Task: estimate the rMS-RPBEl result for MgCdHg2Te4 [R3m] (remark: doubtful: it includes the strain energy of another functional's geometry).
Answer: formation energy -0.45 eV/atom

Q: What does r2SCAN+SOC give for Ir$_2$In$_5$(001) surface [C2/c] (thickness t = 7.6 Å)?
A: The work function is 4.23 eV.